| compound | symmetry | case | measured | method | remark | result |
|---|---|---|---|---|---|---|
| CdIr3 | Imm2 | - | - | LDA | - | DOS within ~0.4 eV of EF 0.750 states/eV per atom |
| AlBP2 | P3m1 | +1% uniaxial strain along [1-100] | - | HSE06 | - | computed smallest valence-to-conduction band gap at the same k-point 2.006 eV |
| Sr2P2O7 | C2/m | +1.12% shear strain between [001] and [010] | - | MACE-MPA-0 (machine-learned potential) | - | E_strained − E_unstrained 0.201 meV atom⁻¹; stress in shear 0.379 GPa |
| Al3PSb2 | I-4m2 | -1.5% biaxial strain in the (001) plane | - | B3PW91 | - | computed smallest valence-to-conduction band gap at the same k-point 1.876 eV |
| Si | Ia-3 | at 4 GPa | Si (Fd-3m) at ambient pressure: Grüneisen parameter 0.44 (single crystal, 300 K); Si (diamond, Fd-3m) at ambient pressure: linear thermal expansion coefficient 2.62 10⁻⁶/K | r2SCAN | doubtful | average linear CTE at 300 K 1.408 ppm/°C; Grüneisen γ(300 K) 0.246 |
| ScTi5 | P-62m | - | - | vdW-DF-cx | doubtful: it includes the strain energy of another functional's geometry | ΔHf 0.03 eV per atom |
| ordered CsNaSe0.5Te0.5 | P4mm | - | - | WC | - | mean atomic volume 35.9 Å³/atom |
| CaPdAuAg | I-4m2 | - | - | HSE06 | - | DOS within ~0.2 eV of EF 0.220 states/eV per atom; average Fermi velocity 10.50 10⁵ m/s |
| Zr2AlN | R-3m | - | - | PBEsol | - | product of resistivity and electron mean free path in the ab plane 17.91 10⁻¹⁶ Ω m²; ρ0λ along c 16.01 10⁻¹⁶ Ω m² |
| SrHfAu2 | P4/mmm | - | - | r²SCAN+rVV10 | - | mean atomic volume 22.7 Å³/atom |
| TiVWSi6 | Fmm2 | - | - | PBEsol | - | room-temperature resistivity 21.5 μΩ cm |
| MnFe2CuN | P4/mmm | - | - | PBEsol | - | elastic tensor component C13 151.4 GPa; elastic tensor component C33 390.1 GPa; elastic tensor component C44 78.32 GPa; max. atomic spin moment ms 1.632 μ_B; νH 0.332; polycrystalline longitudinal sound velocity 6.460 km s⁻¹ |